{"compound": "TbNi3Ga2", "space_group": "P6/mmm", "method": "PBE", "enthalpy of formation [eV per atom]": -0.55}
{"compound": "cubic calcium ruthenium trioxide", "method": "PBEsol", "enthalpy of formation [eV per atom]": -1.75}
{"compound": "Sr4Ga2PN", "space_group": "Amm2", "method": "r²SCAN", "enthalpy of formation [eV per atom]": -0.59}
{"compound": "1T-palladium diselenide", "space_group": "P-3m1", "method": "rVV10", "enthalpy of formation [eV per atom]": -0.26}
{"compound": "HfZr4V2N7", "space_group": "Cm", "method": "PBE", "remark": "doubtful: it includes the strain energy of another functional's geometry", "enthalpy of formation [eV per atom]": -1.68}
{"compound": "Na2ZnO2", "space_group": "Ibam", "method": "PBE", "enthalpy of formation [eV per atom]": -1.36, "experiment": "Na2ZnO2 (phase not stated): formation enthalpy -188 kcal/mol (298 K)"}
{"compound": "LiAlS2", "space_group": "P3m1", "method": "PBEsol", "enthalpy of formation [eV per atom]": -1.14}
{"compound": "SbB2N3", "space_group": "R-3c", "method": "rev-vdW-DF2", "enthalpy of formation [eV per atom]": -0.26}
{"compound": "Ba2ZrSnO6", "space_group": "P4/mmm", "method": "PBEsol", "enthalpy of formation [eV per atom]": -2.87}
{"compound": "alpha-cristobalite germanium(IV) oxide", "method": "PBE", "remark": "doubtful: it includes the strain energy of another functional's geometry", "enthalpy of formation [eV per atom]": -1.59, "experiment": "GeO2 (quartz type, P3121): formation enthalpy -131.7 kcal/mol"}
{"compound": "TiSi2O6", "space_group": "C222", "system": "P2 ordering, 67% unlike pairs", "method": "LDA", "enthalpy of formation [eV per atom]": -3.16}
{"compound": "Sr2TiRuO6", "space_group": "I4/m", "method": "PBE", "enthalpy of formation [eV per atom]": -2.50}